| compound | symmetry | case | functional | result |
|---|---|---|---|---|
| rutile vanadium dioxide(100) | P42/mnm | 6.8-Å-thick slab | PBE | DOS within ~0.2 eV of EF 0.406 states/eV per atom; spin polarization near the Fermi level 98.96 %; maximum local spin moment 1.469 μB |
| HfSnSe4 | P2/m | sheet, 3 layers | revPBE | DOS within ~0.2 eV of EF 0.219 states/eV per atom |
| heazlewoodite (nickel subsulfide) | - | (10-11) surface, 4.1-Å-thick slab | r²SCAN | DOS within ~0.2 eV of EF 0.690 states/eV per atom |
| CaNi2P2 | I4/mmm | - | PBEsol | DOS within ~0.2 eV of EF 0.425 states/eV per atom |